Calculated properties

Task: estimate the HISS result for a H_{i}-P_{Si} pair in beta-silicon nitride (spin-polarized, total moment 0 μB at charge state +2 and 1 μB at charge state +1, not the lowest-energy structure but a metastable one at charge state +1) (remark: one charge is never the lowest (negative U); the pair isn't bound at some charges).
Answer: total mass-weighted distortion ΔQ (+2/+1) 2.15 amu^½ Å and largest shift in atomic position between the relaxed +2 and +1 charge states 0.24 Å

Q: What does r²SCAN give for a V_{O}-Sn_{Hf} pair in monoclinic hafnium oxide in P21/c, No. 14 (O sublattice position coordinated by 3 Hf atoms, mean separation 2.08 Å, total spin magnetization 0 μB (charge state 0), 1 μB (charge state -1))?
A: The total mass-weighted distortion ΔQ (0/-1) is 3.10 amu^½ Å and the largest shift in atomic position between the relaxed 0 and -1 charge states is 0.33 Å.

Task: estimate the DD-r²SCAN result for Ni_{i} in alpha-gallium nitride (spin state with total moment 1 μB for defect charge +1 and 0 μB for defect charge 0).
Answer: total mass-weighted distortion ΔQ (+1/0) 4.17 amu^½ Å and largest shift in atomic position between the relaxed +1 and 0 charge states 0.41 Å

Q: What does HSE06 give for Pd on Al's site in alpha-Al2O3 in R-3c (net spin 1 μB at charge -2 and 0 μB at charge -3)?
A: The total mass-weighted distortion ΔQ (-2/-3) is 6.42 amu^½ Å and the largest shift in atomic position between the relaxed -2 and -3 charge states is 0.59 Å.

Task: estimate the DD-r²SCAN result for a H_{i}-Fe_{i} pair in diamond cubic silicon in Fd-3m, No. 227 (spin-polarized, total moment 3 μB at charge state +2 and 2 μB at charge state +1, not the lowest-energy structure but a metastable one at charge state +2) (remark: one charge would lose its carrier to a band).
Answer: total mass-weighted distortion ΔQ (+2/+1) 1.67 amu^½ Å and largest shift in atomic position between the relaxed +2 and +1 charge states 0.23 Å

Task: estimate the r²SCAN result for Ni_{Zn} in zinc-blende ZnSe (spin state with total moment 2 μB for defect charge 0 and 1 μB for defect charge -1).
Answer: total mass-weighted distortion ΔQ (0/-1) 2.38 amu^½ Å and largest shift in atomic position between the relaxed 0 and -1 charge states 0.11 Å

Task: estimate the HSE06 result for Zn_{La} in hexagonal lanthanum oxide in P-3m1, No. 164 (spin state with total moment 3 μB for defect charge +2 and 2 μB for defect charge +1) (remark: the same atoms are lower as another defect; the spin is unsure).
Answer: total mass-weighted distortion ΔQ (+2/+1) 3.61 amu^½ Å and largest shift in atomic position between the relaxed +2 and +1 charge states 0.18 Å

Task: estimate the DD-r²SCAN result for Mn_{Hf} in monoclinic HZO (HfZrO4) in Pc, No. 7 (spin state with total moment 4 μB for defect charge -1 and 5 μB for defect charge -2).
Answer: total mass-weighted distortion ΔQ (-1/-2) 2.77 amu^½ Å and largest shift in atomic position between the relaxed -1 and -2 charge states 0.21 Å

Q: What does HISS give for N_{i} in monoclinic IGZO (InGaZnO4) in P2/m, No. 10 (ordered-cation model, N↑ − N↓ equivalent to 0 μB at q = +5 and 1 μB at q = +4) (remark: one charge is never the lowest (negative U); an unsure charge correction)?
A: The total mass-weighted distortion ΔQ (+5/+4) is 3.84 amu^½ Å and the largest shift in atomic position between the relaxed +5 and +4 charge states is 0.22 Å.

Task: estimate the HISS result for a vacancy of C next to a vacancy of C in 4H-SiC in P63mc (on the quasi-cubic site of C and the quasi-cubic site of C, net spin 1 μB at charge -1 and 0 μB at charge -2).
Answer: total mass-weighted distortion ΔQ (-1/-2) 2.15 amu^½ Å and largest shift in atomic position between the relaxed -1 and -2 charge states 0.27 Å

Task: estimate the HSE06 result for V_{O} in sinoite (disilicon dinitride oxide) (spin state with total moment 1 μB for defect charge +1 and 0 μB for defect charge 0) (remark: one charge is never the lowest (negative U)).
Answer: total mass-weighted distortion ΔQ (+1/0) 2.88 amu^½ Å and largest shift in atomic position between the relaxed +1 and 0 charge states 0.33 Å

Task: estimate the HSE06 result for interstitial oxygen near the interface between amorphous HfO2 and the underlying amorphous InGaZn4O7 (3.3 Å into the amorphous InGaZn4O7 from interface 1, bonded to 1 O + 2 Zn at charge 0, bonded to 1 Hf + 3 Zn at charge -2) (remark: one site in one model; a metastable level; the glass itself may hold the carrier; includes a wider rearrangement of the stack; the defect moves or rebonds away from this site; its depth differs with its charge; this method missed its lab check; includes rebonding).
Answer: mass-weighted distortion ΔQ (0/-1) 16.7 amu^½ Å

Task: estimate the HSE06 result for interstitial hydrogen near the interface between amorphous Al2O3 and the underlying amorphous In3GaZn2O8 (distance to interface 1 = 2.1 Å, in a-In3GaZn2O8, CN(O) = 1 at q = +1, CN(In) = 1 and CN(Zn) = 1 at q = -1) (remark: one site in one model; one charge is only metastable; includes a wider rearrangement of the stack; this method missed its lab check; includes rebonding).
Answer: mass-weighted distortion ΔQ (+1/-1) 27.2 amu^½ Å

Q: What does HSE06 give for Li_{Ga} in β-gallium oxide in C2/m, No. 12 (Ga sublattice position coordinated by 4 O atoms, mean separation 1.84 Å, total spin magnetization 2 μB (charge state 0), 1 μB (charge state -1))?
A: The total mass-weighted distortion ΔQ (0/-1) is 2.33 amu^½ Å and the largest shift in atomic position between the relaxed 0 and -1 charge states is 0.22 Å.

Q: What does HISS give for Co_{B} in zinc-blende boron arsenide (spin state with total moment 2 μB for defect charge 0 and 3 μB for defect charge -1)?
A: The total mass-weighted distortion ΔQ (0/-1) is 0.96 amu^½ Å and the largest shift in atomic position between the relaxed 0 and -1 charge states is 0.04 Å.

Q: What does r²SCAN give for Pt_{Ge} in diamond-cubic germanium (spin state with total moment 0 μB for defect charge 0 and 1 μB for defect charge -1) (remark: the spin is unsure)?
A: The total mass-weighted distortion ΔQ (0/-1) is 3.07 amu^½ Å and the largest shift in atomic position between the relaxed 0 and -1 charge states is 0.11 Å.

Task: estimate the HISS result for Hg_{Zr} in monoclinic zirconia (spin state with total moment 1 μB for defect charge -3 and 0 μB for defect charge -4) (remark: one charge is never the lowest (negative U); it has rearranged away from the named sites).
Answer: total mass-weighted distortion ΔQ (-3/-4) 7.12 amu^½ Å and largest shift in atomic position between the relaxed -3 and -4 charge states 0.44 Å

Task: estimate the HSE06 result for interstitial H near the interface of Si3N4 on the polar faces of GaN (0.0 Å into the amorphous Si3N4 from interface 2, the N face, (000-1), of GaN against Si3N4, bonded to 1 N at charge +1, bonded to 1 N at charge -1) (remark: one site in one model; a metastable level; the H stays a proton, with its electrons on the stack's own atoms; this method missed its lab check; includes rebonding).
Answer: mass-weighted distortion ΔQ (0/-1) 7.8 amu^½ Å

Q: What does HSE06 give for O vacancy near the amorphous HfO2/amorphous InGaZnO4 interface (d = 1.4 Å from interface 1 into a-InGaZnO4, first shell 1 Ga / 2 Zn) (remark: one site in one model; one charge is only metastable; the glass itself may hold the carrier; includes a wider rearrangement of the stack; the carrier is trapped on other atoms nearby; not converged with the cell's size; a lower structure may be missing; this method missed its lab check; includes rebonding)?
A: The mass-weighted distortion ΔQ (+2/0) is 28.0 amu^½ Å.

Q: What does HSE06 give for an O vacancy near the interface of amorphous HfO2 on amorphous In3GaZn2O8 (2.9 Å into the amorphous In3GaZn2O8 from interface 1, at a site bonded to 2 Ga + 2 In) (remark: one site in one model; one charge is only metastable; the glass itself may hold the carrier; includes a wider rearrangement of the stack; not converged with the cell's size; a lower structure may be missing; this method missed its lab check; includes rebonding)?
A: The mass-weighted distortion ΔQ (+2/0) is 22.6 amu^½ Å.

Q: What does r²SCAN give for Sn_{Al} in wurtzite aluminum nitride (spin state with total moment 1 μB for defect charge 0 and 0 μB for defect charge -1) (remark: one charge is never the lowest (negative U))?
A: The total mass-weighted distortion ΔQ (0/-1) is 3.47 amu^½ Å and the largest shift in atomic position between the relaxed 0 and -1 charge states is 0.59 Å.

Q: What does HISS give for a vacancy of Si in zinc-blende SiGe in F-43m (an ordered alloy, net spin 3 μB at charge -1 and 2 μB at charge -2) (remark: the spin is unsure)?
A: The total mass-weighted distortion ΔQ (-1/-2) is 2.83 amu^½ Å and the largest shift in atomic position between the relaxed -1 and -2 charge states is 0.19 Å.

Task: estimate the HSE06 result for an O vacancy near the interface of Al2O3 on 4H-SiC(0001) (5.9 Å into the amorphous Al2O3 from interface 1, the Si face, (0001), of 4H-SiC against Al2O3, at a site bonded to 3 Al) (remark: one site in one model; a metastable level; includes a wider rearrangement of the stack; not converged with the cell's size; a lower structure may be missing; this method missed its lab check; includes rebonding).
Answer: mass-weighted distortion ΔQ (+2/+1) 13.1 amu^½ Å

Q: What does HISS give for Te on O's site in α-quartz SiO2 in P3221 (net spin 1 μB at charge +1 and 0 μB at charge 0)?
A: The total mass-weighted distortion ΔQ (+1/0) is 2.08 amu^½ Å and the largest shift in atomic position between the relaxed +1 and 0 charge states is 0.15 Å.

Task: estimate the HSE06 result for H_i near the o-Hf0.5Zr0.5O2(100)/a-SiO2 interface (distance to interface 2 = 2.8 Å, in a-SiO2, CN(O) = 1 at q = +1, CN(Si) = 1 and CN(Zr) = 1 at q = -1) (remark: one site in one model; its depth differs with its charge; this method missed its lab check; includes rebonding).
Answer: mass-weighted distortion ΔQ (+1/-1) 6.9 amu^½ Å